DFT results

Calculations on an O atom (bonded to 2 In, 1 Ga and 1 Zn; 2.87 Å from the defect) at an O vacancy holding one H (charge +1; as H on metal; the missing O was bonded to 1 In, 1 Ga and 1 Zn; nearest metals Zn at 1.8 Å, Ga at 2.0 Å, In at 2.7 Å, Zn at 3.3 Å and Zn at 3.4 Å) in amorphous In-Ga-Zn oxide (In:Ga:Zn = 5:1:6) with r2SCAN (remark: such values missed their lab check; a learned potential made the glass) yield a ¹⁷O C_Q of 2.70 MHz and an electric field gradient asymmetry parameter of 0.84.